DFT results

At the DFT-PBEsol level, a neutral C vacancy (next to 3 Hf and 3 Ta) in Hf2TaC3 (P-3m1) (24-atom cell) shows an average outward relaxation of the first-neighbor shell around the defect of 0.067 Å and a maximum change in position of a host atom of 0.083 Å.
According to PBE+D3(BJ), a neutral Se-on-S antisite (site 5 of 7) in W4S7Se (Pm) (24-atom cell) has an average outward relaxation of the first-neighbor shell around the defect of 0.021 Å and a maximum change in position of a host atom of 0.022 Å.